DFT results

When MgZrPd2 [P63/mmc] is calculated with r²SCAN, the ΔHf is -0.67 eV per atom.